CsCuF2 (R-3m) by revPBE → CBM effective mass 0.51 mₑ